1. Gd2Co2I (P-6m2, hexagonal): r²SCAN states at the Fermi level per eV per atom of its element (Gd 5d) 1.13, states at the Fermi level per eV per atom of its element (Gd 4f) 0.028, states at the Fermi level per eV per atom of its element (Co 3d) 1.09, states at the Fermi level per eV per atom of its element (I 5p) 0.047
2. Mg7Ga3 (C2/m): r²SCAN states at the Fermi level per eV per atom of its element (Ga 4s) 0.058, states at the Fermi level per eV per atom of its element (Ga 4p) 0.59
3. Y3Rh2Sn (P4/mmm, tetragonal): r²SCAN states at the Fermi level per eV per atom of its element (Y 4d) 0.42, states at the Fermi level per eV per atom of its element (Rh 4d) 0.34, states at the Fermi level per eV per atom of its element (Sn 5s) 0.037, states at the Fermi level per eV per atom of its element (Sn 5p) 0.29
4. Zr4Ga2CN (P-3m1, trigonal): r²SCAN states at the Fermi level per eV per atom of its element (Zr 4d) 0.53, states at the Fermi level per eV per atom of its element (Ga 4s) 0.014, states at the Fermi level per eV per atom of its element (Ga 4p) 0.15, states at the Fermi level per eV per atom of its element (C 2p) 0.032, states at the Fermi level per eV per atom of its element (N 2p) 0.025
5. MgTi5Co4 (P4/mmm): r²SCAN states at the Fermi level per eV per atom of its element (Ti 3d) 0.79, states at the Fermi level per eV per atom of its element (Co 3d) 0.17
6. Zr4V3WFe4 (Amm2, orthorhombic): r²SCAN states at the Fermi level per eV per atom of its element (Zr 4d) 0.64, states at the Fermi level per eV per atom of its element (V 3d) 0.85, states at the Fermi level per eV per atom of its element (W 5d) 0.41, states at the Fermi level per eV per atom of its element (Fe 3d) 0.46
7. Sn6AsTe3S2 (C2/m, monoclinic): r2SCAN+rVV10 states at the Fermi level per eV per atom of its element (Sn 5s) 0.14, states at the Fermi level per eV per atom of its element (Sn 5p) 0.14, states at the Fermi level per eV per atom of its element (As 4s) 0.020, states at the Fermi level per eV per atom of its element (As 4p) 0.53, states at the Fermi level per eV per atom of its element (Te 5s) 0.017, states at the Fermi level per eV per atom of its element (Te 5p) 0.26
8. CaPdSi (Imm2, orthorhombic): r²SCAN states at the Fermi level per eV per atom of its element (Ca 3d) 0.26, states at the Fermi level per eV per atom of its element (Pd 4d) 0.22, states at the Fermi level per eV per atom of its element (Si 3p) 0.52
9. ScZrN (P3m1): r²SCAN states at the Fermi level per eV per atom of its element (Sc 3d) 0.42, states at the Fermi level per eV per atom of its element (Zr 4d) 0.85, states at the Fermi level per eV per atom of its element (N 2p) 0.10
10. Pd2PtSe6 (C2/m, monoclinic): r2SCAN+rVV10 states at the Fermi level per eV per atom of its element (Pd 4d) 0.078, states at the Fermi level per eV per atom of its element (Pt 5d) 0.051, states at the Fermi level per eV per atom of its element (Se 4p) 0.13
11. ZrPtAuIn (F-43m, cubic): r²SCAN states at the Fermi level per eV per atom of its element (Zr 4d) 0.83, states at the Fermi level per eV per atom of its element (Pt 5d) 0.25, states at the Fermi level per eV per atom of its element (Au 5d) 0.13, states at the Fermi level per eV per atom of its element (In 5s) 0.028, states at the Fermi level per eV per atom of its element (In 5p) 0.34
12. LiMgAuSn (F-43m): r²SCAN states at the Fermi level per eV per atom of its element (Au 5d) 0.055, states at the Fermi level per eV per atom of its element (Sn 5s) 0.059, states at the Fermi level per eV per atom of its element (Sn 5p) 0.14
13. LaMg6In2 (P4/mmm, tetragonal): r²SCAN states at the Fermi level per eV per atom of its element (La 5d) 0.90, states at the Fermi level per eV per atom of its element (La 4f) 0.094, states at the Fermi level per eV per atom of its element (In 5s) 0.056, states at the Fermi level per eV per atom of its element (In 5p) 0.35
14. YHf3Fe8 (R3m, rhombohedral): r²SCAN states at the Fermi level per eV per atom of its element (Y 4d) 0.35, states at the Fermi level per eV per atom of its element (Hf 5d) 0.48, states at the Fermi level per eV per atom of its element (Fe 3d) 0.38
15. SrMg7Ag5 (Imm2, orthorhombic): r²SCAN states at the Fermi level per eV per atom of its element (Sr 4d) 1.09, states at the Fermi level per eV per atom of its element (Ag 4d) 0.037
16. La5CoGa2 (Pbam, orthorhombic): r²SCAN states at the Fermi level per eV per atom of its element (La 5d) 0.76, states at the Fermi level per eV per atom of its element (La 4f) 0.085, states at the Fermi level per eV per atom of its element (Co 3d) 0.29, states at the Fermi level per eV per atom of its element (Ga 4s) 0.015, states at the Fermi level per eV per atom of its element (Ga 4p) 0.67